DFT results

LAK on r2SCAN geometries gives an O vacancy holding one H (charge 0; as H on metal; the missing O was bonded to 1 In and 2 Ga; nearest metals Ga at 1.8 Å, Ga at 1.9 Å, In at 2.5 Å, In at 3.3 Å and Ga at 3.4 Å) in amorphous In-Ga oxide (In:Ga = 1:2) (remark: not checked against measurements; a learned potential made the glass; this form is never the stable one in HSE06) a standard deviation of the whole ESR pattern from In, Ga and H hyperfine splittings of 113.5 mT, a standard deviation of the whole ESR pattern from In, Ga and H hyperfine splittings (without the nucleus that adds most) of 63.1 mT and a participation ratio of the spin (as a share of a cell of about 180 atoms) of 0.041.

r²SCAN predicts that an O vacancy holding one H (charge 0; with one electron trapped on metals) in amorphous oxide with a metal composition of In:Ga:Zn = 2:1:3 (remark: not checked against measurements; a learned potential made the glass; such forms are almost never the stable ones; most sites may ionize in a larger cell; some sites aren't minima in HSE06; some sites have a separate and much higher structure than the next lower charge's) has a standard deviation of the whole ESR pattern from In, Ga and H hyperfine splittings (mean over 10 sites) of 235.1 mT, a standard deviation of the whole ESR pattern from In, Ga and H hyperfine splittings (lowest of 10 sites) of 18.9 mT, a standard deviation of the whole ESR pattern from In, Ga and H hyperfine splittings (highest of 10 sites) of 519.3 mT and a scatter (1σ) of the standard deviation of the whole ESR pattern from In, Ga and H hyperfine splittings (over 10 sites) of 175.6 mT.

r²SCAN gives an O vacancy with one H 4.0 Å away (charge 0; as H on metal; the missing O was bonded to 2 In and 2 Ga; the metals nearest to the vacant site are In at 1.7 Å, Zn at 1.8 Å, Ga at 2.2 Å, Ga at 3.2 Å and Ga at 3.6 Å) in amorphous oxide with a metal composition of In:Ga:Zn = 2:3:1 (remark: not checked against measurements; a learned potential made the glass; it may ionize in a larger cell; this form is never the stable one in HSE06) a standard deviation of the whole ESR pattern from In, Ga and H hyperfine splittings of 172.4 mT, a standard deviation of the whole ESR pattern from In, Ga and H hyperfine splittings (without the nucleus that adds most) of 30.9 mT and a participation ratio of the spin (as a share of a cell of about 170 atoms) of 0.055.

LAK on r2SCAN geometries gives an O vacancy with one H 3.6 Å away (charge 0; as H on metal; the missing O was bonded to 1 Ga and 3 Zn; the metals nearest to the vacant site are Zn at 1.4 Å, Ga at 1.8 Å, Ga at 3.2 Å, Zn at 3.4 Å and Ga at 3.6 Å) in amorphous oxide with a metal composition of In:Ga:Zn = 1:3:2 (remark: not checked against measurements; a learned potential made the glass; this form is never the stable one in HSE06) a standard deviation of the whole ESR pattern from In, Ga and H hyperfine splittings of 63.6 mT, a standard deviation of the whole ESR pattern from In, Ga and H hyperfine splittings (without the nucleus that adds most) of 3.8 mT and a participation ratio of the spin (as a share of a cell of about 170 atoms) of 0.039.